{"formula": "gaseous ZrF", "case": "name: zirconium monofluoride", "xc": "CCSD(T)//ωB97X-D3(BJ)", "remark": "not checked against measurements", "anion vertical detachment energy [eV]": 0.88}
{"formula": "gaseous CH2=C=O", "case": "name: ketene", "xc": "ωB97M-V//ωB97X-D3(BJ)", "remark": "not checked against measurements; the ion is at best metastable", "anion vertical detachment energy [eV]": 0.98}
{"formula": "gaseous Mo(MeCp)(NO)", "case": "name: (methylcyclopentadienyl)(nitrosyl)molybdenum", "xc": "r2SCAN-D4//ωB97X-D3(BJ)", "remark": "not checked against measurements", "anion vertical detachment energy [eV]": 1.57}
{"formula": "gaseous ZrCl", "case": "name: zirconium monochloride", "xc": "CCSD(T)//ωB97X-D3(BJ)", "remark": "not checked against measurements", "anion vertical detachment energy [eV]": 1.34}
{"formula": "gaseous N2F4", "case": "name: tetrafluorohydrazine", "xc": "ωB97M-V//ωB97X-D3(BJ)", "remark": "not checked against measurements; spin-contaminated", "anion vertical detachment energy (the anion is in loosely held pieces) [eV]": 5.03}
{"formula": "gaseous MoCl2(CO)", "case": "name: carbonyldichloromolybdenum", "xc": "CCSD(T)//ωB97X-D3(BJ)", "remark": "not checked against measurements", "anion vertical detachment energy [eV]": 2.86}
{"formula": "gaseous HfCl(NH2)", "case": "name: amidochlorohafnium", "xc": "PBE0-D3(BJ)//ωB97X-D3(BJ)", "remark": "not checked against measurements", "anion vertical detachment energy [eV]": 0.88}
{"formula": "gaseous C4H2", "case": "name: butadiyne", "xc": "PBE0-D3(BJ)//ωB97X-D3(BJ)", "remark": "not checked against measurements; the ion is at best metastable", "anion vertical detachment energy [eV]": 0.96}
{"formula": "gaseous ZrCl(OMe)3", "case": "name: chlorotrimethoxozirconium", "xc": "ωB97M-V//ωB97X-D3(BJ)", "remark": "not checked against measurements; the ion is at best metastable", "anion vertical detachment energy [eV]": 1.43}
{"formula": "gaseous Ru(PMe3)", "case": "name: (trimethylphosphine)ruthenium", "xc": "B2GP-PLYP-D3(BJ)//ωB97X-D3(BJ)", "remark": "not checked against measurements", "anion vertical detachment energy [eV]": 0.31}
{"formula": "gaseous Re(NH2)", "case": "name: amidorhenium", "xc": "CCSD(T)//ωB97X-D3(BJ)", "remark": "not checked against measurements; includes a large, rough spin-orbit shift; a structure keeps a stray imaginary mode", "anion vertical detachment energy [eV]": 0.84}
{"formula": "gaseous MnO(OH)2", "case": "name: dihydroxooxomanganese", "xc": "CCSD(T)//ωB97X-D3(BJ)", "remark": "not checked against measurements", "anion vertical detachment energy [eV]": 3.24}
{"formula": "gaseous ZrF4(NH3)", "case": "name: amminetetrafluorozirconium", "xc": "ωB97M-V//ωB97X-D3(BJ)", "remark": "not checked against measurements; the ion is at best metastable", "anion vertical detachment energy [eV]": 0.82}
{"formula": "gaseous S2F2", "case": "name: disulfur difluoride", "xc": "r2SCAN-D4//ωB97X-D3(BJ)", "remark": "not checked against measurements", "anion vertical detachment energy [eV]": 3.05}
{"formula": "gaseous C2H3Cl", "case": "name: chloroethylene", "xc": "B2GP-PLYP-D3(BJ)//ωB97X-D3(BJ)", "remark": "not checked against measurements; not a one-electron transition, so may not be a spectrum's first strong band; the ion is at best metastable", "anion vertical detachment energy (the anion is in loosely held pieces) [eV]": 3.83}
{"formula": "gaseous RuF2Cl2", "case": "name: dichlorodifluororuthenium", "xc": "CCSD(T)//ωB97X-D3(BJ)", "remark": "not checked against measurements", "anion vertical detachment energy [eV]": 4.77}